amorphous SiO2 with 4.1 OH per 100 Å² of surface, SiH2I2 adsorbed, 1.45 nm² supercell by r2SCAN+rVV10 (remark: one patch of a glass that a learned potential made; the slab has a lower form) -> dipole moment change per cell upon adsorption (positive end outward = positive) -0.06 e Å, vibrational zero-point term in the adsorption energy 0.01 eV, ΔS_ads (harmonic, 250 °C, 1 bar) -168 J/(mol K)